Q: What does PBEsol give for SnGeSeTe (R3m)?
A: The energy of formation is -0.26 eV/atom.

Task: estimate the SevenNet-l3i5 (machine-learned potential) result for HfZrTi2Si8 (Cm).
Answer: energy of formation -0.61 eV/atom

Task: estimate the LDA result for NbSSe (R3m) (remark: doubtful: it includes the strain energy of another functional's geometry).
Answer: energy of formation -1.11 eV/atom

Q: What does PBE give for K2NaNb3S9 (P3m1)?
A: The energy of formation is -0.94 eV/atom.